Computed values

ωB97M-V//ωB97X-D3(BJ) run on gaseous BFBr2, name: dibromofluoroborane (remark: not checked against measurements) finished: adiabatic electron affinity E_ea = 0.41 eV, VDE of the anion = 1.84 eV
r2SCAN+rVV10 run on GaAs(110) with one OH on each surface Ga atom and one H on each surface As atom, C atom (in C3H9Si; bonded to 3 H and Si; one of 3 alike) of the adsorbed product of the step O-H* + SiMe3(NMe2) → O-SiMe3* + HNMe2, surface coverage 0.74 nm⁻² (remark: the surface is metastable, as it has a lower form; the product may have lower forms) finished: d(C–H) = 1.09 Å, d(C–Si) = 1.87 Å, height above the topmost non-hydrogen atom of the adsorbate-free surface = 2.0 Å
transition-state theory on r2SCAN+rVV10 run on bare Mo(110), reaction Mo(MeCp)(CO)2(NO) → O* + C8H7MoNO2* (Mo(MeCp)(CO)2(NO) = dicarbonyl(methylcyclopentadienyl)(nitrosyl)molybdenum) at a full inhibitor layer of acetylacetone (enol) (bound by Hacac → C5H7O2* + ½ H2; 3.3 per nm²), 1.54 nm² cell, gas at 10 Pa (remark: not checked against measurements; a higher saddle may lie on the way; a spectator ligand has slipped on or left its metal; the inhibitors move aside, over an unknown barrier; with estimated vibrations) finished: log10 of the net rate per site in s⁻¹ at 150 °C, for this reaction in the absence of competing ones = -21.1, log10 of the net rate per site in s⁻¹ at 250 °C, for this reaction in the absence of competing ones = -17.9, log10 of the net rate per site in s⁻¹ at 350 °C, for this reaction in the absence of competing ones = -15.7
PBEsol ΔSCF on r2SCAN geometries run on TaN(001)/m-HfO2(001)/TaN(001) stack, Ta atom (bonded to 5 N at 2.29 to 2.37 Å, 1 Ta at 2.82 Å and 1 Hf at 3.16 Å; in the electrode's outer plane) in a stack (remark: atoms' shifts narrowly missed their lab check; one small model of the interface; the stack has a lower, rebuilt form) finished: ΔBE (Ta 4f, Fermi-referenced solid minus vacuum-referenced TaF5 gas) = -11.73 eV, Ta 4f core-level shift (CLS) with respect to the mean line inside the electrode = -0.23 eV, initial-state contribution to the Ta 4f core-level shift relative to the mean line inside the electrode = -0.17 eV, final-state component of the Ta 4f CLS (vs. mean line in the electrode interior) = -0.06 eV
ωB97M-V//ωB97X-D3(BJ) run on loss of F⁻ from gaseous SiHFClI⁻ to give SiHClI (remark: not checked against measurements) finished: ΔE of dissociation at 0 K = 3.93 eV
HSE06 hybrid DFT run on α-quartz SiO2 (space group P3221, no. 154), B–As complex (B(Si)–As(Si)), charge -1, spin 1/2, about C1 symmetry, nucleus: As with 4 O at 1.75 to 1.89 Å, part of the defect and with the most spin (remark: this charge is never the stable one; the isotropic part lacks core polarization; in a test radical the isotropic part was over 25% off the all-electron value) finished: A_iso(⁷⁵As) = 3697 MHz, b(⁷⁵As) (anisotropic hf term, A∥ = a + 2b) = 82.3 MHz
r2SCAN meta-GGA run on a-Ga-Zn-O (cation ratio Ga:Zn = 1:2), Zn atom (bonded to 4 O; 2.72 Å from the defect) at interstitial H (charge +1; as a hydroxyl; nearest metals Ga at 2.4 Å, Zn at 2.4 Å, Zn at 2.4 Å, Zn at 2.7 Å and Zn at 2.9 Å) (remark: not checked against measurements; a learned potential made the glass; includes a lasting rearrangement of the glass; without the cell's charged background, about 0.2 eV higher per unit of positive charge; with the core hole its sign may differ) finished: initial-state zinc 1s core-electron binding energy minus its mean value in the film without defects = -0.03 eV, initial-state ΔBE(Zn 1s) vs. the same atom without the defect = -0.26 eV
ωB97M-V//ωB97X-D3(BJ) run on gaseous AsF, name: arsenic monofluoride finished: energy change on structural relaxation of the cation after vertical ionization = -0.11 eV, ΔE_relax (anion, neutral geometry → anion geometry) = -0.10 eV
r2SCAN meta-GGA run on an extra Sc atom in amorphous Si3N4, mean over cells' lowest sites (remark: not checked against measurements; a learned potential made the glass; the guest binds to a flaw of the glass in some cells) finished: ε(+3/+1) − E_v = 0.92 eV
r2SCAN+rVV10 run on otherwise H-terminated Ge(110), band of the wag of PH2 bonded to Ge (one mode per cell) at the reacting site after the step PH3(g) → PH2* + H* (at two bonded surface atoms (bare Ge and bare Ge)), 1.4 nm² surface cell (remark: not checked against measurements; this method's intensities are noisy on Si and Ge, and weak ones by twofold or more; the product may have lower forms) finished: integrated IR absorption intensity per cell, polarised along the surface normal = 3.1 km/mol
a collision-limit estimate on CCSD(T)//PBE0-D3(BJ) run on the gas-phase reaction TiH(OMe)3 → TiH(OMe)2 + OMe (remark: not checked against measurements) finished: log₁₀ of the upper-bound high-pressure-limit rate coefficient in s⁻¹ at 200 °C = -28.7, log₁₀ of the upper-bound high-pressure-limit rate coefficient in s⁻¹ at 300 °C = -20.2, log₁₀ of the upper-bound high-pressure-limit rate coefficient in s⁻¹ at 400 °C = -14.3
r2SCAN-D4//ωB97X-D3(BJ) run on gas-phase dissociation ZrCl3(dmp) → ZrCl3 + dmp, dmp: 3-dimethylaminopropyl (remark: not checked against measurements) finished: dissociation energy at 0 K = 3.51 eV